{"compound": "amorphous InGaZnO4 (cooled at 3 K/ps)", "system": "O atom (bonded to 1 In, 1 Ga and 1 Zn at 1.82 to 2.08 Å), defect-free, quenched sample 8", "method": "HSE06 on r2SCAN geometries", "remark": "such values missed their lab check; a learned potential made the glass", "¹⁷O NMR quadrupolar coupling parameter C_Q [MHz]": 5.77}